crystal & space group & case & functional & ionization potential [eV] \\
\hline
InKTe2 & I4/mcm & (100) slab, Te-terminated, with KIn beneath, from the bulk band edges & r²SCAN+rVV10 & 5.59 \\
CaZr4(PO4)6 & R-3 & (01-12) surface, ending in P over O, from the bulk band edges & r²SCAN & 8.80 \\
zinc cyanamide & I-42d & (110) slab, N-terminated, with C beneath, from the bulk band edges & HSE & 7.49 \\
PdMg2F8 & C2/m & (001) slab, terminated by 2 F, with MgF2 beneath, from the bulk band edges & r²SCAN & 9.26 \\
CdCuAgGeSe4 & I-4 & (103) slab, Ag-terminated, with Se beneath, from the bulk band edges & r²SCAN+rVV10 & 5.18 \\
AgAlP2S6 & C2 & (001) surface, ending in 3 S over P, from the bulk band edges & HSE & 6.41 \\
CrAsS4 & C2/m & (100) slab, terminated by 2 S, with CrAs beneath, from the bulk band edges & HSE & 6.62 \\
BaFe2(PO4)2 & P1 & (001) surface, ending in Fe over 3 O, from the bulk band edges & r²SCAN+U & 5.48 \\
In2Ba3O5Cl2 & I4/mmm & (001) slab, Cl-terminated, with Ba beneath, from the bulk band edges & HSE & 6.19 \\
natrolite (Na2Al2Si3O10·2H2O) & - & (010) slab, H-terminated, with AlO beneath, from the bulk band edges & r²SCAN & 7.70 \\
double perovskite MoFeCa2O6 & - & (001) slab, Ca2O2-terminated, with 2 O beneath, from the bulk band edges & HSE & 3.19 \\
MnPtS4 & C2/m & (100) surface, ending in 2 S over MnPt, from the bulk band edges & HSE & 6.19 \\
sodium hexafluoroscandate & P2_1/c & (10-1) slab, F-terminated, with F beneath, from the bulk band edges & r²SCAN & 8.71 \\
InZn3CuS5 & P1 & (02-1) slab, InZn3CuS5-terminated, with S beneath, from the bulk band edges & r²SCAN & 5.41 \\
TiZrCa2N4 & P2/m & (31-1) slab, TiZrCa2N4-terminated, with TiZrCa2N4 beneath, from the bulk band edges & r²SCAN & 2.89 \\
CuLa3SiS7 & P6_3 & (10-10) slab, S-terminated, with S and La beneath, from the bulk band edges & HSE & 6.07 \\